At the scalar-relativistic LDA level, a pair of neutral Ca and Sb atoms in vacuum (lowest electronic state found, classical scattering by the repulsive part of the potential, by centre-of-mass energy) (remark: not checked against measurements) shows a momentum-transfer cross section (at 100 eV) of 4.74 Å², a momentum-transfer cross section (at 300 eV) of 2.81 Å², a momentum-transfer cross section (at 1000 eV) of 1.43 Å² and a momentum-transfer cross section (at 3000 eV) of 0.712 Å².
According to LDA, rock salt GaN with Mg on 8.33% of the cation sites and Ti on 8.33% of the cation sites (stress-free, one quasi-random Ga40Mg4Ti4N48 cell) (remark: the same calculation in r2SCAN+rVV10 missed its lab check) has an energy relative to the wurtzite phase of 619.8 meV per formula unit.
At the HSE06+D3(BJ)//r²SCAN+rVV10 level, a supported Sb_6 cluster on a single layer of WSe2 (unreacted with the surface) (remark: the same calculation in r2SCAN+rVV10 missed its lab check; the flat form isn't level) shows an energy of the heaped or upright form less the flat-lying form of -1.85 eV.
At the vdW-DF2 level, dicobalt hexacarbonyl tert-butylacetylene adsorbed on bare cubic TaN(100), distorted (coverage 0.65 per nm², intact) (remark: partly dissociated, with a bond stretched by over 18%; the thin slab distorts; the surface is metastable, as it has a lower form) shows a shortest bond from adsorbate C to surface Ta of 2.27 Å.
According to r²SCAN + spin-orbit coupling + Boltzmann transport with a constant relaxation time, IrTe2 in P-3m1 (r2SCAN structure) (remark: the same calculation in r2SCAN missed its lab check on Hall coefficients for a constant mean free path; without dispersion, so weakly bound layers or chains may lie too far apart; the mean Hall coefficient's sign depends on the scattering that is assumed) has an ordinary weak-field Hall coefficient at 295 K (negative if electron-like) (field along a) of -0.021 ×10⁻¹⁰ m³/C, an ordinary weak-field Hall coefficient at 295 K (negative if electron-like) (field along c) of 0.419 ×10⁻¹⁰ m³/C and an ordinary weak-field Hall coefficient at 295 K (negative if electron-like) (averaged over directions) of 0.126 ×10⁻¹⁰ m³/C.
According to scalar-relativistic CCSD(T), an isolated pair of neutral Al and Co atoms (lowest electronic state found, relative to the separate atoms) (remark: not checked against measurements; less sure, as one determinant describes the pair poorly) has an interaction energy (1.1 Å apart) of 32.89 eV and an interaction energy (1.8 Å apart) of 0.394 eV.
According to transition-state theory on rev-vdW-DF2//r²SCAN+rVV10, the reaction O-H* + Si(OH)(OtBu)3 → O-Si(OH)(OtBu)2* + tBuOH (Si(OH)(OtBu)3 = tris(tert-butoxy)(hydroxy)silane) on methylated a-SiO2 (SiOCH model) with 2.8 Si-CH3 and 1.4 OH per nm² (1.45 nm² cell, gas at 10 Pa) (remark: this method missed its lab check on sticking probabilities; one patch of a glass that a learned potential made; the slab may have a lower form) has a log10 of the net rate per site in s⁻¹, ignoring competing reactions (150 °C) of -6.5, a log10 of the net rate per site in s⁻¹, ignoring competing reactions (250 °C) of -6.1, a log10 of the net rate per site in s⁻¹, ignoring competing reactions (350 °C) of -5.8 and a log10 of the net rate per site in s⁻¹, ignoring competing reactions (450 °C) of -5.6.
At the r²SCAN ΔSCF on r²SCAN+rVV10 geometries level, a surface Mo atom (bonded to 10 Mo, and to Cl of the adsorbate; level with the adsorbate-free surface's top heavy atom; one of 4 alike) beside reacted SiCl2 (split into Si (on Mo) and 2 × Cl (on Mo)) on clean Mo(110) (coverage 0.89 per nm²) (remark: its lab check passed, but had no case like this; other products may be lower) shows a core-level Mo 3d5/2 binding energy (from the Fermi level, calibrated to one measured line) of 227.73 eV, a core-level Mo 3d5/2 binding-energy shift (relative to the substrate's own line) of -0.16 eV, an initial-state part of the Mo 3d5/2 shift (relative to the substrate's own line) of -0.04 eV and a final-state (screening) part of the Mo 3d5/2 shift (relative to the substrate's own line) of -0.12 eV.
According to r²SCAN+rVV10, Sc substituting for Al at the 180° domain wall on (21-30) in wurtzite AlN (an IDB* with a kink every 2½ cells, whose step moves those kinks, at +2% biaxial strain across the polar axis, charge 0, one defect per 82 Å² of wall) (remark: not checked against measurements) has a binding energy to the wall (positive if they attract) of 0.127 eV and a size of its energy difference between the two domains of 0.000 eV.
According to RPBE, Re on Co's site at the basal ⟨a⟩ edge dislocation in hexagonal Co in P63/mmc (Burgers vector 1/3⟨11-20⟩, line along ⟨1-100⟩, glide plane (0001), one defect per 8.7 Å of line) (remark: the same calculation in r2SCAN missed its lab check in other metals) has a binding energy to the dislocation (positive if they attract) of 0.07 eV.
At the HSE06 on r²SCAN geometries level, a Ga atom (bonded to 4 O at 1.82 to 1.88 Å) in amorphous oxide with a metal composition of In:Ga:Zn = 3:1:2 (defect-free, quenched sample 5) (remark: such values missed their lab check; a learned potential made the glass) shows a quadrupole coupling C_Q of ⁷¹Ga of 23.7 MHz.
According to rev-vdW-DF2, BO adsorbed on Ru(10-15) (remark: this method missed its lab check) has a formation energy (against BH3(g), H2O(g) and H2(g)) of -3.13 eV.
According to ωB97X-D3(BJ), the gas-phase protolysis Ir(MeCp)(cod) + CH3OH → Ir(CH3O)(cod) + MeCpH (MeCpH: 1-methylcyclopentadiene, cod: 1,5-cyclooctadiene) has a Ir-C distance (reacting bond in the first reactant) of 2.20 Å, a Ir-C Mayer bond order (reacting bond in the first reactant) of 1.95, a Hirshfeld charge on the Ir in the first reactant of 0.19 e, a H-O distance (reacting bond in the second reactant) of 0.96 Å and a H-O Mayer bond order (reacting bond in the second reactant) of 0.98.
According to HISS, Cl on O's site in amorphous In-Ga-Zn oxide (In:Ga:Zn = 1:3:2) (at an O site originally bonded to Ga at 1.85 Å, In at 2.06 Å, In at 2.12 Å, Zn at 2.47 Å) (remark: a learned potential made the glass; not checked against measurements; one site in one model) has a reaction energy of filling the O vacancy (negative if favourable) (from ½Cl2, charge 0 when empty and +1 when filled, Fermi level at the conduction band minimum) of -0.57 eV and a reaction energy of filling the O vacancy (negative if favourable) (from ½Cl2, charge +2 when empty and +1 when filled, Fermi level at the conduction band minimum) of -2.59 eV.
At the r²SCAN ΔSCF on r²SCAN+rVV10 geometries level, a C atom (in C5H7O2; bonded to H and 2 C) of reacted acetylacetone (enol) (split into C5H7O2 (on Zr) and H (on O)) on hydroxylated monoclinic ZrO2(-111) surface (4.5 bridging OH/nm²) (coverage 0.75 per nm²) (remark: its lab check passed, but had no case like this; other products may be lower) shows a core-level C 1s binding energy (from the vacuum level of the adsorbate-free surface, calibrated to one measured line) of 289.00 eV.
At the HSE06 on r²SCAN geometries level, a Ga atom (with a share of the trapped electrons; neighbours O at 1.89, 1.92, 1.95 and 1.96 Å; nearest metal In at 2.62 Å; 1.95 Å from the defect) at an O vacancy (charge 0; the missing O was bonded to 2 In and 2 Ga; nearest metals In at 1.6 Å, Ga at 2.0 Å, Ga at 2.4 Å, In at 2.6 Å and Zn at 2.9 Å) in amorphous InGaZnO4 (remark: such values missed their lab check; a learned potential made the glass) shows a quadrupole coupling C_Q of ⁷¹Ga of 32.0 MHz and a field-gradient asymmetry η of 0.56.
According to HSE06, a H interstitial paired with a H interstitial in cubic MgO in Fm-3m (charge -1, spin 1/2, about D2h symmetry, nucleus: O with 4 Mg at 1.90 to 2.04 Å and 2 H at 2.02 Å, 2.02 Å from the atom with the most spin, mean of 2 alike) (remark: this charge is never the stable one) has a principal ¹⁷O hyperfine value (smallest in size) of -7.80 MHz, a principal ¹⁷O hyperfine value (middle in size) of 10.9 MHz, a principal ¹⁷O hyperfine value (largest in size) of 11.1 MHz and a core-polarization part of the isotropic ¹⁷O hyperfine coupling of 4.64 MHz.
At the r²SCAN+rVV10 level, a 2-atom W cluster on monolayer WS2 (lowest heaped or upright form) shows a shortest W-W distance within the cluster of 2.20 Å, a shortest distance to a surface S atom of 2.44 Å, a net Bader charge on the cluster of 0.55 e, a net Hirshfeld spin moment on the cluster of 1.1 μB and an adhesion energy against the free cluster frozen in this shape (positive if bound) of 1.85 eV.
According to HSE06, vacant Te site in free-standing monolayer 2H-WTe2 (remark: such values missed their lab check) has a transition level above valence band (+2/0) of -0.37 eV, a transition level below conduction band (+2/0) of 1.90 eV, a transition level relative to the vacuum level (+2/0) of -5.37 eV, a transition level above valence band (0/-1) of 1.32 eV, a transition level below conduction band (0/-1) of 0.21 eV and a transition level relative to the vacuum level (0/-1) of -3.68 eV.
According to r²SCAN + T-matrix and Boltzmann transport, an O dopant on a N site in beta-Si3N4 in P63/m (2c (on the threefold axis) N site, charge -1, no free-carrier scattering, 1e20 defects/cm³, averaged over directions) (remark: this method missed its lab check on dopants that give free carriers; this method makes the pure crystal's conductivity far too high) has a lattice thermal conductivity at 300 K (with only the defect's mass change) of 203 W/(m K).
At the rev-vdW-DF2 level, subsurface interstitial O under the Si-terminated NiSi2(111) surface (2.0 O atoms/nm², most stable site 2.58 to 5.16 Å deep) (remark: this method missed its lab check on pure metals; a whole plane shifted sideways, so it may depend on the slab's size) shows an absorption energy (O taken from gaseous H2O minus H2, negative if exothermic) of 1.11 eV and an energy relative to O on the surface of 1.11 eV.
At the ωB97M-V//r²SCAN+rVV10 level, (dimethylamino)trimethylsilane adsorbed on SiC (4H polytype, (0001) surface, one H bound to each top Si) (0.98 nm² cell) (remark: not checked against measurements; on the hexagonally stacked one of this polytype's two terraces) shows a molecular adsorption energy (negative if bound) of -0.52 eV.
According to r²SCAN + spin-orbit coupling + a Boltzmann size-effect model, Heusler InNi2Mg in Fm-3m (averaged over orientations, single crystal with fully diffuse surfaces) (remark: not checked against measurements; its bulk resistivity comes from a calculation that missed its lab check) has a thin-film resistivity at 295 K (5 nm thick) of 14.5 μΩ cm, a thin-film resistivity at 295 K (10 nm thick) of 10.8 μΩ cm, a thin-film resistivity at 295 K (20 nm thick) of 8.77 μΩ cm and a thin-film resistivity at 295 K (50 nm thick) of 7.45 μΩ cm.
According to r²SCAN+rVV10, wurtzite Al0.75Sc0.25N with Lu on 4.17% of the cation sites (stress-free, one quasi-random Al34Sc12Lu2N48 cell, lowest unconstrained path found for polarization reversal in 48 formula units) (remark: not checked against measurements) has a switching barrier of 71.6 meV per formula unit.